formula; symmetry; system; functional; remark; highest optical phonon frequency at Γ [1/cm]; experimental value
CaHg; Cmcm; keeping the CaZn lattice; HSE06; without LO-TO splitting; 185; -
ordered Mg0.75Zn0.25O; P-6m2; -; PBEsol; without LO-TO splitting; 573; -
ScBrI2; C2/m; external pressure of 6 GPa; HSE06+D3; without LO-TO splitting; 298; -
KNaCdTe2; I-4m2; -; vdW-DF3-opt1; without LO-TO splitting; 213; -
AlAg2; I4/mmm; -; PBEsol; without LO-TO splitting; 217; -
K2YO6I; Fm-3m; -; r2SCAN; without LO-TO splitting; 797; -
Ca2LaP2; R-3m; -; rVV10; without LO-TO splitting; 277; -
Ba2NiSi3; Pmm2; -; HSE06; without LO-TO splitting; 419; -
BeZn2S3; Imm2; external pressure of 6 GPa; LDA; without LO-TO splitting; 612; -
2H-GaS; -; [1-100]–[0001] shear strain: +2.4%; LDA; without LO-TO splitting; 369; unstrained GaS (β, P63/mmc): highest zone-centre phonon 360.7 cm⁻¹ (298 K, A1g mode, Raman)
Sr2Au; I4/mmm; -; PBEsol; without LO-TO splitting; 129; -
AgMg2AlTe4; I-42m; at 1.5 GPa; r2SCAN; without LO-TO splitting; 318; -